Calculated properties

GGA-PBEsol run on ZnTe in F4̄3m, Mg on the Zn site (MgZn), neutral charge state finished: Mg–Te distance to the 4 nearest Te neighbors = 2.74 angstrom, Mg–Te bond-stretching force constant (4 nearest Te neighbours) = 3.9 eV/Å²